Compound  System  Theory  Remark  Electron-impact total ionization cross section (TICS) at 12 eV [Å²]  Electron-impact total ionization cross section (TICS) at 15 eV [Å²]  Electron-impact total ionization cross section (TICS) at 20 eV [Å²]  Electron-impact total ionization cross section (TICS) at 30 eV [Å²]  Electron-impact total ionization cross section (TICS) at 50 eV [Å²]  Electron-impact total ionization cross section (TICS) at 70 eV [Å²]
gaseous CuF  name: copper monofluoride  binary-encounter-Bethe (BEB) theory on Hartree-Fock orbitals with an ωB97M-V threshold  not checked against measurements; its ionization threshold is unsure; Hartree-Fock's electronic state may differ from DFT's  0.0530  0.309  1.07  2.22  3.45  4.03
gaseous Ti(CF3)(OMe)3  name: trimethoxo(trifluoromethyl)titanium  binary-encounter-Bethe (BEB) theory on Hartree-Fock orbitals with an ωB97M-V threshold  not checked against measurements; Hartree-Fock's electronic state may differ from DFT's  0.152  1.09  3.91  10.0  16.3  18.6
gaseous VF3  name: vanadium trifluoride  binary-encounter-Bethe (BEB) theory on Hartree-Fock orbitals with an ωB97M-V threshold  not checked against measurements; Hartree-Fock's electronic state may differ from DFT's  0.0275  0.0912  0.618  2.37  4.28  5.17
gaseous VO2(OH)  name: hydroxodioxovanadium  binary-encounter-Bethe (BEB) theory on Hartree-Fock orbitals with an ωB97M-V threshold  not checked against measurements; its ionization threshold is unsure; Hartree-Fock's electronic state may differ from DFT's  0.0442  0.346  1.69  3.95  6.18  7.01
gaseous AlCl2(NCO)  name: dichloro(isocyanato)aluminium  binary-encounter-Bethe (BEB) theory on Hartree-Fock orbitals with an ωB97M-V threshold  not checked against measurements  0.0461  0.921  3.55  7.55  11.1  11.9
gaseous Sc(NCO)3  name: tris(isocyanato)scandium  binary-encounter-Bethe (BEB) theory on Hartree-Fock orbitals with an ωB97M-V threshold  not checked against measurements; Hartree-Fock's electronic state may differ from DFT's  0.0934  1.16  3.41  8.06  12.6  14.2
gaseous SiF(OMe)  name: fluoro(methoxo)silicon  binary-encounter-Bethe (BEB) theory on Hartree-Fock orbitals with an ωB97M-V threshold  not checked against measurements  0.283  0.900  2.21  4.66  6.91  7.59
gaseous TaCl5(NH3)  name: amminepentachlorotantalum  binary-encounter-Bethe (BEB) theory on Hartree-Fock orbitals with an ωB97M-V threshold  not checked against measurements; its ionization threshold is unsure; Hartree-Fock's electronic state may differ from DFT's  0.160  2.11  7.30  14.4  20.2  21.4
gaseous CrOBr3  name: tribromooxochromium  binary-encounter-Bethe (BEB) theory on Hartree-Fock orbitals with an ωB97M-V threshold  not checked against measurements; its ionization threshold is unsure; Hartree-Fock's electronic state may differ from DFT's  0.250  2.23  5.84  10.4  14.0  14.7
gaseous TiFCl3  name: trichlorofluorotitanium  binary-encounter-Bethe (BEB) theory on Hartree-Fock orbitals with an ωB97M-V threshold  not checked against measurements; Hartree-Fock's electronic state may differ from DFT's  0.00508  0.692  3.52  7.59  11.1  12.0
gaseous IF3  name: iodine trifluoride  binary-encounter-Bethe (BEB) theory on Hartree-Fock orbitals with an ωB97M-V threshold  not checked against measurements  0.0696  0.370  1.15  3.19  5.37  6.24
gaseous HCOOH  name: formic acid  binary-encounter-Bethe (BEB) theory on Hartree-Fock orbitals with an ωB97M-V threshold  not checked against measurements  0.0342  0.290  0.963  2.50  4.11  4.71
gaseous CH2FBr  name: bromofluoromethane  binary-encounter-Bethe (BEB) theory on Hartree-Fock orbitals with an ωB97M-V threshold  not checked against measurements  0.212  1.05  2.47  4.66  6.59  7.06
gaseous TMCTS  name: 2,4,6,8-tetramethylcyclotetrasiloxane  binary-encounter-Bethe (BEB) theory on Hartree-Fock orbitals with an ωB97M-V threshold  not checked against measurements  0.222  1.68  7.55  16.9  25.1  27.3
gaseous SeO2Br2  name: dibromodioxoselenium  binary-encounter-Bethe (BEB) theory on Hartree-Fock orbitals with an ωB97M-V threshold  not checked against measurements  0.0420  1.05  3.69  7.60  11.1  11.9
gaseous RuH2F2  name: difluorodihydridoruthenium  binary-encounter-Bethe (BEB) theory on Hartree-Fock orbitals with an ωB97M-V threshold  not checked against measurements; Hartree-Fock's electronic state may differ from DFT's  0.0348  0.207  1.33  3.60  5.77  6.58